DFT results

At the PET-OMAD-S (machine-learned potential) level, Zr4C3N in R-3m shows a formation energy from the elements of -1.24 eV/atom.
At the MACE-MPA-0 (machine-learned potential) level, TaGaAs in C2, No. 5 shows a formation energy from the elements of -0.23 eV/atom.
At the LDA level, TiSi2-type TiGe2 (remark: doubtful: it includes the strain energy of another functional's geometry) shows a formation energy from the elements of -0.53 eV/atom.
According to GGA-PBEsol, Ti2WSi6 in C222, No. 21 has a formation energy from the elements of -0.61 eV/atom.
According to GGA-PBEsol, Au4Pb2AsP2Sb in Cm, No. 8 has a formation energy from the elements of 0.01 eV/atom.
According to LDA, Fe3Co in Immm, No. 71 (remark: doubtful: it includes the strain energy of another functional's geometry) has a formation energy from the elements of -0.02 eV/atom.
According to PET-OMAD-S+D3(BJ) (machine-learned potential), W2Mo2Se6TeS in P3m1, No. 156 has a formation energy from the elements of -0.61 eV/atom.
At the SCAN level, a sheet of Hf2ZrTiN4Br4 in Fmm2 (1 layer) (remark: doubtful: it includes the strain energy of another functional's geometry) shows a formation energy from the elements of -1.91 eV/atom.
At the r²SCAN level, a free-standing 2D crystal of GeBiInTe4 in R3m, No. 160 (1 monolayer) (remark: doubtful: it includes the strain energy of another functional's geometry) shows a formation energy from the elements of -0.21 eV/atom.
At the PBE+D3(BJ) level, In2SeS in R3m, No. 160 shows a formation energy from the elements of -0.53 eV/atom.
According to PET-OMat-S+D3(BJ) (machine-learned potential), KSbSe2 in P2/c, No. 13 has a formation energy from the elements of -0.70 eV/atom.
At the GGA-PBE level, Zn5S2Se2Te in R3m (remark: doubtful: it includes the strain energy of another functional's geometry) shows a formation energy from the elements of -0.60 eV/atom.